{"formula": "Cu4 Pd1 Sr1", "sg": "P6̄m2", "case": "under biaxial strain of +1.5% in the (0001) plane", "xc": "rSCAN", "remark": "doubtful: the k-mesh, or the interpolation on it, may be too coarse", "N(E) within ~0.2 eV of E_F [states/eV per atom]": 0.291}
{"formula": "Fe4 V3", "sg": "I4/mmm", "case": "under biaxial strain of +1% in the (001) plane", "xc": "PBEsol", "remark": "doubtful", "N(E) within ~0.2 eV of E_F [states/eV per atom]": 0.594, "spin polarization near the Fermi level [%]": 1.84, "maximum local spin moment [Bohr magnetons]": 2.056, "strain energy [meV/atom]": 2.527, "average of the two in-plane principal stresses (tension taken as positive) [GPa]": 3.501}
{"formula": "Ba2 Cu1 O6 W1", "sg": "I4/mmm", "xc": "BEEF-vdW", "N(E) within ~0.2 eV of E_F [states/eV per atom]": 0.094, "spin polarization near the Fermi level [%]": -10.92, "maximum local spin moment [Bohr magnetons]": 0.604}
{"formula": "B1 In1 Ir2", "sg": "Cmcm", "case": "uniaxial strain ε = +1% along [010]", "xc": "PBEsol", "remark": "doubtful: the average over energy may be far from the value at the Fermi level itself, and can even change the other way", "N(E) within ~0.2 eV of E_F [states/eV per atom]": 0.313}
{"formula": "Au1 Cu1 In2 O2 Se2", "sg": "P4̄m2", "case": "lattice parameters set to AuCuBi₂O₂Se₂ values", "xc": "WC", "N(E) within ~0.2 eV of E_F [states/eV per atom]": 0.353}
{"formula": "Co1 In3 Ni4", "sg": "P4/mmm", "xc": "r2SCAN", "N(E) within ~0.2 eV of E_F [states/eV per atom]": 0.624, "spin polarization near the Fermi level [%]": -37.70, "maximum local spin moment [Bohr magnetons]": 2.083}
{"formula": "Ag4 Au1 Cu1 Sn4", "sg": "Pm", "case": "external pressure of 2 GPa", "xc": "PBEsol", "N(E) within ~0.2 eV of E_F [states/eV per atom]": 0.316}
{"formula": "B1 Mn1 Sn1", "sg": "P2₁/m", "xc": "optPBE-vdW", "N(E) within ~0.2 eV of E_F [states/eV per atom]": 0.547}
{"formula": "Cu1 Mg3 O4", "sg": "R3̄m", "case": "lattice parameters set to CdMg₃O₄ values", "xc": "PBEsol", "N(E) within ~0.2 eV of E_F [states/eV per atom]": 0.520, "spin polarization near the Fermi level [%]": -99.98, "maximum local spin moment [Bohr magnetons]": 0.616}
{"formula": "HfIr", "sg": "P4/mmm", "xc": "GAM", "N(E) within ~0.2 eV of E_F [states/eV per atom]": 0.798, "Fermi velocity averaged over the Fermi surface [10⁵ m/s]": 4.708, "G_Hill [GPa]": 74.71, "Young's modulus (Voigt–Reuss–Hill average) [GPa]": 198.9, "stiffness matrix element C11 [GPa]": 279.1, "stiffness matrix element C12 [GPa]": 114.2}
{"formula": "Ge2 Hf2 Si1 Ti3 Zr1", "sg": "Amm2", "xc": "vdW-DF-cx", "N(E) within ~0.2 eV of E_F [states/eV per atom]": 0.555}
{"formula": "W2Co3Cu", "sg": "R-3m", "xc": "HSE12", "N(E) within ~0.2 eV of E_F [states/eV per atom]": 0.300, "spin polarization near the Fermi level [%]": -8.95, "G_Hill [GPa]": 84.85, "Young's modulus (Voigt–Reuss–Hill average) [GPa]": 227.3, "stiffness matrix element C11 [GPa]": 389.0, "stiffness matrix element C12 [GPa]": 181.6}